First-principles data

Formula; Space group; System; Method; Remark; Surface energy [J/m2]
half-Heusler HfRhAs(110) slab; F-43m; 6.4 Å thin film; r2SCAN+SOC; -; 1.9
Sc4PdAg3(110) slab; P4/mmm; 4.7 Å thin film; HSE03; doubtful: it includes the strain energy of another functional's geometry; 1.2
IrPtSn4; P4/mmm; (101) surface, 11.1 Å film; HSE06; doubtful: it includes the strain energy of another functional's geometry; 0.7
In2Ga2AlAs5(100) slab; I-4m2; 6.2 Å thin film; HSE06; -; 0.7
NbGa(001) slab; I4_1/amd; 9.8 Å thin film; r2SCAN; -; 2.1
Rb4PtAs2(11-20) slab; R-3m; 8.7 Å thin film; PET-OMat-S (machine-learned potential); -; 0.2
Zr4ZnSb(101) slab; P4/mcc; 4.3 Å thin film; PET-MAD-S 1.6 (machine-learned potential); -; 1.4
Ta3V2C5; I4/mmm; (110) surface, 4.3 Å film; r2SCAN; -; 1.7